DFT results

Within DFT-PBEsol, the (110) face of Nb2WMo (Fm-3m) (6.8 Å film) is found to have a calculated bandgap of 0.00 eV.
The (110) face of L21 ScNi2Al (4.2 Å film) was studied in hybrid DFT (HSE06), where its calculated bandgap equals 0.00 eV.
Within hybrid DFT (HSE06), the (010) surface of Pb4SnSe2Te3 (Cm) (4.4 Å film) is found to have a calculated bandgap of 1.79 eV.
Within DFT-PBEsol, the (010) face of HgGeSe (P2_1/m) (4.0 Å film) is found to have a calculated bandgap of 0.96 eV.
KNaO (Cmmm) was studied in PBE0, where its calculated bandgap equals 2.72 eV.
The (010) face of Ta5Mo (Cmmm) (20.8 Å film) was studied in hybrid DFT (HSE06), where its calculated bandgap equals 0.00 eV.
The (100) face of NiHfAs2 (P4/nmm) (5.7 Å film) was studied in HISS, where its calculated bandgap equals 0.00 eV.
The (11-20) surface of InGaZnO4 (R3m) (5.0 Å film) was studied in DFT-PBEsol (remark: doubtful: the cells may differ in a second way, such as a distortion that only some of them made, so their differences needn't come from the stated change), where its calculated bandgap equals 1.12 eV. In the lab, bulk InGaZnO4 (R-3m) shows a band gap of 3.5 eV (single crystal).
Within HSE06+D3(BJ), a two-dimensional (2D) nanosheet of TaMo2Se6 (Cm) (1 layer) is found to have a calculated bandgap of 0.00 eV.
The (11-20) face of CdZn4S2Se3 (R3m) (4.0 Å film) was studied in DFT (LDA), where its calculated bandgap equals 2.40 eV.
The (110) face of NbMo (Fd-3m) (9.0 Å film) was studied in DFT (r2SCAN), where its calculated bandgap equals 0.00 eV.
The (10-10) surface of Zr2Ta3Ir (P63/mmc) (14.3 Å film) was studied in hybrid DFT (HSE06), where its calculated bandgap equals 0.00 eV.
Within DFT (r2SCAN), the (110) face of FrK2As (Fm-3m) (8.8 Å film) (remark: doubtful: the gap is so narrow that the bands may be crossed or inverted) is found to have a calculated bandgap of 0.09 eV.
The (100) face of Sr3Al2SnGe (Imm2) (6.5 Å film) was studied in hybrid DFT (HSE06), where its calculated bandgap equals 0.00 eV.
The (110) face of Ta2MoMn (P4/mmm) (11.0 Å film) was studied in rev-vdW-DF2, where its calculated bandgap equals 0.00 eV.
Nb5VW4 (P4/mmm) was studied in DFT-PBEsol, where its calculated bandgap equals 0.00 eV.
A (100) film of BaMgAu2Zn (about 9 Å thick, with Ag for the outermost Au) was studied in DFT (r2SCAN), where its calculated bandgap equals 0.00 eV.
Cs4Na2Li2TeSe3 (Fmm2) was studied in hybrid DFT (HSE06), where its calculated bandgap equals 3.22 eV.
Within hybrid DFT (HSE06), the (100) surface of MgScHf (P4/nmm) (11.1 Å film) is found to have a calculated bandgap of 0.00 eV.
Within vdW-DF-cx, SiGe (Pmma) is found to have a calculated bandgap of 0.44 eV. Experimentally, Si0.5Ge0.5 (alloy, amorphous) has an optical gap of 1.45 eV (film, hydrogenated a-Si,Ge:H, about 50 at.% Ge, glow discharge, Tauc plot).
Within r2SCAN+SOC, the (100) face of LaCu2GaGe (P4/nmm) (4.2 Å film) is found to have a calculated bandgap of 0.00 eV.
Within HSE12, In3AlGaPAs4 (C2) is found to have a calculated bandgap of 1.39 eV.
Within HISS, the (010) surface of HfTi7N4 (Imm2) (10.4 Å film) is found to have a calculated bandgap of 0.00 eV.
The (100) face of Ta2InSe2S2 (Imm2) (6.8 Å film) was studied in TM (remark: doubtful: the gap is so narrow that the bands may be crossed or inverted), where its calculated bandgap equals 0.05 eV.
The (110) face of MgZrPdCu (F-43m) (9.1 Å film) was studied in hybrid DFT (HSE06), where its calculated bandgap equals 0.00 eV.
Within DFT (r2SCAN), Ti2Mo6Al (C2/m) is found to have a calculated bandgap of 0.00 eV.
The (110) surface of RbKCl2 (Fm-3m) (8.1 Å film) was studied in hybrid DFT (HSE06), where its calculated bandgap equals 5.32 eV.
The (010) face of Ba3LaO4 (C2/m) (7.5 Å film) was studied in DFT-PBEsol, where its calculated bandgap equals 0.00 eV.
Within hybrid DFT (HSE06), the (11-20) surface of Li4BaBi2 (R-3m) (12.1 Å film) is found to have a calculated bandgap of 1.07 eV.
Within DFT-PBEsol, perovskite strontium hafnium sulfide (Pnma) is found to have a calculated bandgap of 1.34 eV.
Within HSEsol, La2Sc3 (R-3m) is found to have a calculated bandgap of 0.00 eV.
The (001) face of calcium carbonate-IIIb (12.4 Å film) was studied in hybrid DFT (HSE06), where its calculated bandgap equals 6.12 eV.